Simulation summary

formula & system & theory & remark & result \\
\hline
Si-terminated bare CoSi2(111) surface (outermost trilayer Si-Co-Si) & Cl atom (bonded to Mo) of intact adsorbed MoCl5, adsorbed at a surface density of 0.91 × 10¹⁴ per cm² & RPBE ΔSCF on r²SCAN+rVV10 geometries & its lab check passed, but had no case like this; at best metastable, as a reacted form is lower; a charge-transfer final state, so the main line may lie higher & binding energy of the Cl 2p3/2 photoemission line (zero at the Fermi level, calibrated using one measured line) 197.31 eV \\
SiO2(101) (α-cristobalite, OSiMe3: 2.4 nm⁻², OH: 2.4 nm⁻²) & Cl atom (in Cl2OS; bonded to S; Cl-S 2.43 Å) of reacted SOCl2 (turned into CH3Cl2OS (with CH3 from the slab, on Si)), adsorbed at a surface density of 0.61 × 10¹⁴ per cm² & r²SCAN ΔSCF on r²SCAN+rVV10 geometries & its lab check passed, but had no case like this; one of several forms of this termination; other products may be lower & Cl 2p3/2 core ionization energy (relative to the vacuum level of the surface with no adsorbate, calibrated using one experimental peak) 201.98 eV \\
(-111) face of monoclinic-phase HfO2 hydroxylated to 2.3 terminal and 2.3 bridging OH nm⁻² with 2.3 coadsorbed H2O nm⁻² & Cl atom (in Cl4Si2; bonded to Si; one of 4 alike) of reacted Si2Cl6 (split into Cl4Si2 (on O) and 2 × Cl (on Hf)), adsorbed at a surface density of 0.76 × 10¹⁴ per cm² & HSE06 ΔSCF on r²SCAN+rVV10 geometries & its lab check passed, but had no case like this; other products may be lower & Cl 2p3/2 core ionization energy (relative to the vacuum level of the surface with no adsorbate, calibrated using one experimental peak) 204.51 eV \\
clean β-Si3N4(0001) surface & Cl atom (in Cl3Si; bonded to Si; one of 3 alike) of the adsorbed product of the step SiCl3* → SiCl2* + Cl* (earlier: Si2Cl6 dissociates at its bond to SiCl3; SiCl3 = trichlorosilyl), adsorbed at a surface density of 0.67 × 10¹⁴ per cm² & r²SCAN ΔSCF on r²SCAN+rVV10 geometries & its lab check passed, but had no case like this; the surface is metastable, as it has a lower form; the product may have lower forms & Cl 2p3/2 core ionization energy (relative to the vacuum level of the surface with no adsorbate, calibrated using one experimental peak) 204.57 eV \\
hydroxylated (-111) surface of monoclinic ZrO2 with 4.5 bridging OH groups per nm² & Cl atom (in Cl2Hf; bonded to Hf, and to Zr of the surface) of the adsorbed product of the step O-H* + O-HfCl3* → (O)2HfCl2* + HCl (earlier: HfCl4 binds at O-H and loses Cl as HCl), adsorbed at a surface density of 0.75 × 10¹⁴ per cm² & r²SCAN ΔSCF on r²SCAN+rVV10 geometries & its lab check passed, but had no case like this; the product may have lower forms & Cl 2p3/2 core ionization energy (relative to the vacuum level of the surface with no adsorbate, calibrated using one experimental peak) 203.21 eV \\
bare (0001) surface of α-Al2O3 & Cl atom (in Cl3Si; bonded to Si) of the adsorbed product of the step SiCl3* → SiCl2* + Cl* (earlier: Si2Cl6 dissociates at its bond to SiCl3; SiCl3 = trichlorosilyl), adsorbed at a surface density of 0.73 × 10¹⁴ per cm² & r²SCAN ΔSCF on r²SCAN+rVV10 geometries & its lab check passed, but had no case like this; the product may have lower forms & Cl 2p3/2 core ionization energy (relative to the vacuum level of the surface with no adsorbate, calibrated using one experimental peak) 204.09 eV \\
clean β-Ga2O3(010) surface & Cl atom (in Cl3Zr; bonded to Zr) of reacted ZrCl4 (split into Cl3Zr (on Ga and O) and Cl (on Ga)), adsorbed at a surface density of 0.73 × 10¹⁴ per cm² & PBEsol ΔSCF on r²SCAN+rVV10 geometries & its lab check passed, but had no case like this; the surface is metastable, as it has a lower form; other products may be lower & Cl 2p3/2 core ionization energy (relative to the vacuum level of the surface with no adsorbate, calibrated using one experimental peak) 203.72 eV \\
(111) surface of iridium with 25% of its fcc hollows occupied by oxygen in a 2×2 superstructure & Cl atom (bonded to Si) of intact adsorbed SiMe2Cl2, adsorbed at a surface density of 0.98 × 10¹⁴ per cm² & PBEsol ΔSCF on r²SCAN+rVV10 geometries & its lab check passed, but had no case like this; at best metastable, as a reacted form is lower; the hole is probably overscreened in this small cell & binding energy of the Cl 2p3/2 photoemission line (zero at the Fermi level, calibrated using one measured line) 199.70 eV \\